## gaseous TaF(NH2), name: amidofluorotantalum
ωB97M-V//ωB97X-D3(BJ) results
remark: not checked against measurements; a ground state's spin is unsure
vertical ionization energy: 7.52 eV
adiabatic ionization energy: 7.33 eV
vertical electron affinity: 0.56 eV
adiabatic electron affinity: 0.70 eV
anion vertical detachment energy: 1.16 eV

## HfO2(001) (monoclinic, hydroxylated, bridging OH at 7.6 nm⁻²), surface Hf atom (bonded to 6 O, and to N of the adsorbate; 1.0 Å below the adsorbate-free surface's top heavy atom) beside the adsorbed product of the step O-H* + Sn(NMe2)4 → O-Sn(NMe2)3* + HNMe2, surface concentration Γ = 0.95 nm⁻²
r2SCAN ΔSCF on r2SCAN+rVV10 geometries results
remark: its lab check passed, but had no case like this; its calibration, in a metal, may not carry over; the product may have lower forms; less sure for a transition metal in a compound
core-level Hf 4f7/2 binding energy (from the vacuum level of the adsorbate-free surface, calibrated to one measured line): 21.33 eV

## layered hexagonal (held flat) Al0.67Sc0.33N with Hf on 6.25% of the cation sites and compensating vacancies on 2.08% of the cation sites, stress-free, one quasi-random Al28Sc16Hf3N48 cell
r2SCAN+rVV10 results
remark: not checked against measurements
lattice constant a: 3.461 Å
lattice constant c: 4.315 Å

## reaction Al(hfac)(CH3)2* → Al(hfac)(CH3)* + CH3* on Rh(111), hfac: hexafluoroacetylacetonate
harmonic transition-state theory on RPBE//rev-vdW-DF2 results
remark: a bond is so stretched that an adsorbate may be little more than its pieces; the barrier may be far too high, as the path may not begin at the reactant's lowest pose; the path may not begin at the reactant's pose; the reactant is unbound in this method, so this means little
log10 of the forward rate constant in s⁻¹ (200 °C): 9.1
log10 of the forward rate constant in s⁻¹ (300 °C): 9.7
log10 of the forward rate constant in s⁻¹ (400 °C): 10.1

## surface reaction SiH_ad → H_ad + Si_ad on the Ni termination of δ-Ni2Si(100) (unit cell with b < a < c)
harmonic transition-state theory on optB88-vdW//rev-vdW-DF2 results
remark: the same calculation in rev-vdW-DF2 missed its lab check on barriers; the surface itself rearranges
log10 of the backward rate constant in s⁻¹ (300 °C, per site at unit coverages): 10.8

## atomic H adsorbed on Al/Ni-terminated NiAl(110) precovered with 8.5 CH3 per nm², lateral cell area: 0.94 nm²
optB88-vdW//rev-vdW-DF2 results
remark: the same calculation in rev-vdW-DF2 missed its lab check on clean surfaces
formation energy (against H2(g)): -0.17 eV
change in adsorption energy from the clean surface (positive if weaker): 0.08 eV

## amorphous Si3N4 with surface densities of 4.3 NH2 and 4.3 NH per nm², reaction [C2H3O2]* + Hf(MeCp)2Me(OMe) → Me* + [C2H3O2]Hf(MeCp)2(OMe) (Hf(MeCp)2Me(OMe) = methoxo(methyl)bis(methylcyclopentadienyl)hafnium) at a full inhibitor layer of acetic acid (bound by AcOH + NH2* → C2H3O2* + NH3; 4.3 per nm²), less one molecule per cell,, slab cell with a surface area of 1.16 nm²
HSE06-D3(BJ)//r2SCAN+rVV10 results
remark: not checked against measurements; an unconfirmed saddle; its edge-sharing tetrahedra may be unusually reactive; one patch of a glass that a learned potential made; the slab has a lower form
transition-state energy (relative to the separated reactants): 1.26 eV
activation barrier (from the adsorbed state): 2.37 eV

## clean (100)-oriented TiN surface, reaction MoO2Cl2 → MoO2Cl* + Cl* at a full inhibitor layer of butylphosphonic acid (bound by BuPO3H2 → PC4H10O3* + ½ H2; 5.6 per nm²), less one molecule per cell,, slab cell with a surface area of 1.78 nm²
optB88-vdW//r2SCAN+rVV10 results
remark: not checked against measurements
transition-state energy (relative to the separated reactants): 0.24 eV
shift of the transition-state energy by the inhibitor (inhibited less uninhibited surface, each at its best site): 3.72 eV
reaction energy (from the separated reactants to the adsorbed products): -0.17 eV

## gaseous SeF3, name: selenium trifluoride
ωB97M-V//ωB97X-D3(BJ) results
Se 4p share of the orbital emptied by vertical ionization: 66 %
F 2p share of the orbital emptied by vertical ionization: 32 %
root-mean-square radius of the orbital emptied by vertical ionization: 1.5 Å

## baddeleyite (zirconium oxide), point defect Re_Zr, spin-polarized, total moment 3 μB at charge state 0 and 2 μB at charge state -1
hybrid DFT (HSE06) results
transition level above valence band (0/-1): 4.64 eV
transition level below conduction band (0/-1): 0.65 eV

## transition state in the aqueous cleavage of the Ge-H bond of GeH(GeH3)2-H (a cluster model of germanium) by HF2⁻, 2 further explicit waters, etchant at 1 mol/L, direct path with no adduct; at this point: Ge-F forms, Ge-H breaks and H transfer
ωB97M-V/SMD//B3LYP-D4 results
Ge-H Wiberg bond order (bond to the leaving group): 0.35
intrinsic atomic orbital charge on the central Ge: 0.45 e
intrinsic atomic orbital charge on the leaving H: -0.25 e
Ge-F Wiberg bond order (forming bond): 0.34

## bond scission of adsorbed Al(CH3)2Cl that gives Al(CH3)2* and Cl* on copper (111)
rev-vdW-DF2 results
remark: this method puts whole depositions too far uphill
reaction energy (each species adsorbed separately): 0.23 eV

## Ru(0001) (clean surface), reaction HfCp(NMe2)3 → C11H22HfN3* + H* (by C-H scission; HfCp(NMe2)3 = (cyclopentadienyl)tris(dimethylamido)hafnium) at a full inhibitor layer of CF3COOH (bound by CF3COOH → C2O2F3* + ½ H2; 6.3 per nm²), less one molecule per cell,, slab cell with a surface area of 1.57 nm²
r2SCAN+rVV10 results
Bader charge of the reacting C atom at the transition state: 0.59 e
Bader charge of the reacting H atom at the transition state: -0.14 e

## the gas-phase dissociative ionization e⁻ + Co(O)H → CoO⁺ + H + 2 e⁻
B2GP-PLYP-D3(BJ)//ωB97X-D3(BJ) results
remark: not checked against measurements
thermochemical threshold energy at 0 K: 11.19 eV

## O_i in a-In-Ga-Zn-O (In:Ga:Zn = 3:2:1), site forming a peroxide in charge state 0, one O bonded to Ga (1.86 Å) and In (2.18 Å), the other to Ga (2.16 Å) and In (2.17 Å)
HSE06 (relaxed in HSE06) results
remark: a learned potential made the glass; not checked against measurements, and a related check on crystals missed; the RPA puts such levels lower in energy; one site in one model
transition level below conduction band (0/-2): 0.60 eV

## HfZrO4 in P21, interstitial P, an ordered alloy, with the pure elements as reservoirs
hybrid DFT (HSE06) results
remark: a lower state may be missing; an unsure finite-size correction; not checked against measurements
formation energy with Fermi level at valence band top (charge +5): -10.07 eV